DFT results

r2SCAN gives SrCaSiS4 [P21/m] a Bader volume averaged over Sr sites of 19.2 Å³, a Bader volume averaged over Ca sites of 13.7 Å³, a Bader volume averaged over Si sites of 5.3 Å³ and a Bader volume averaged over S sites of 31.6 Å³.

r2SCAN predicts that GeMnV [Pnma] has a Bader volume averaged over V sites of 11.5 Å³, a Bader volume averaged over Mn sites of 12.4 Å³ and a Bader volume averaged over Ge sites of 18.9 Å³.

r2SCAN gives IrPZr [Pnma] a Bader volume averaged over Zr sites of 12.7 Å³, a Bader volume averaged over Ir sites of 18.3 Å³ and a Bader volume averaged over P sites of 15.2 Å³.

r2SCAN gives Ca2RhIr2 [Immm] a Bader volume averaged over Ca sites of 13.6 Å³, a Bader volume averaged over Rh sites of 24.1 Å³ and a Bader volume averaged over Ir sites of 25.8 Å³.

r2SCAN+U predicts that As2BaFeO8 [C2] has a Bader volume averaged over Ba sites of 25.3 Å³, a Bader volume averaged over Fe sites of 8.2 Å³, a Bader volume averaged over As sites of 7.8 Å³ and a Bader volume averaged over O sites of 15.0 Å³.

r2SCAN predicts that Sn4V [Im-3m] has a Bader volume averaged over V sites of 12.2 Å³ and a Bader volume averaged over Sn sites of 28.9 Å³.

r2SCAN gives In2Mg7Pd2 [Immm] a Bader volume averaged over Mg sites of 7.9 Å³, a Bader volume averaged over Pd sites of 43.1 Å³ and a Bader volume averaged over In sites of 39.8 Å³.

r2SCAN gives O5SrTeZn [C2/c] a Bader volume averaged over Sr sites of 16.9 Å³, a Bader volume averaged over Zn sites of 11.0 Å³, a Bader volume averaged over Te sites of 8.5 Å³ and a Bader volume averaged over O sites of 14.4 Å³.

r2SCAN predicts that Ba6F2NO3 [C2/m] has a Bader volume averaged over Ba sites of 26.3 Å³, a Bader volume averaged over O sites of 17.1 Å³, a Bader volume averaged over N sites of 20.7 Å³ and a Bader volume averaged over F sites of 15.5 Å³.

r2SCAN gives Ho3Tl5 [Cmcm] a Bader volume averaged over Ho sites of 18.9 Å³ and a Bader volume averaged over Tl sites of 30.5 Å³.

r2SCAN predicts that Li2EuGeO2S2 [C2] has a Bader volume averaged over Li sites of 3.5 Å³, a Bader volume averaged over Eu sites of 20.3 Å³, a Bader volume averaged over Ge sites of 10.2 Å³, a Bader volume averaged over O sites of 17.6 Å³ and a Bader volume averaged over S sites of 30.0 Å³.

r2SCAN gives Pa3N4Se [P4/mmm] a Bader volume averaged over Pa sites of 17.6 Å³, a Bader volume averaged over N sites of 12.2 Å³ and a Bader volume averaged over Se sites of 29.0 Å³.

r2SCAN gives AuLaSn [P63/mmc] a Bader volume averaged over La sites of 23.5 Å³, a Bader volume averaged over Au sites of 28.5 Å³ and a Bader volume averaged over Sn sites of 28.8 Å³.

r2SCAN predicts that BaCu4Sr [Immm] has a Bader volume averaged over Ba sites of 27.1 Å³, a Bader volume averaged over Sr sites of 20.5 Å³ and a Bader volume averaged over Cu sites of 23.0 Å³.

r2SCAN predicts that BaGa2Ge2O8 [P21/c] has a Bader volume averaged over Ba sites of 25.7 Å³, a Bader volume averaged over Ga sites of 9.0 Å³, a Bader volume averaged over Ge sites of 8.1 Å³ and a Bader volume averaged over O sites of 17.7 Å³.

r2SCAN predicts that C4Ca3Ni [C2/m] has a Bader volume averaged over Ca sites of 13.5 Å³, a Bader volume averaged over Ni sites of 18.2 Å³ and a Bader volume averaged over C sites of 16.1 Å³.